First-principles data

At the r²SCAN+rVV10 level, the band of the B-O stretch of O bonded to B and Si (mixed with the symmetric B-O stretch of OH bonded to B; one mode per cell) at the reacting site before the step B-O-H* + Hf(NMe2)4 → B-O-Hf(NMe2)3* + HNMe2 (earlier: BCl3 binds at O-H and loses Cl as HCl, then H2O replaces the grafted group's Cl with OH, releasing HCl (twice)) on SiO2(101) (α-cristobalite, 4.9 single silanols/nm²) (1.6 nm² cell) (remark: not checked against measurements) shows an infrared intensity (per cell, field normal to the surface) of 230 km/mol.